formula; symmetry; theory; ωLO,max [cm^-1]
Ca₂YAgS₄; #10; r2SCAN; 344
Nb(S₂)(P₂S₆); #64; r²SCAN and r²SCAN+rVV10; 637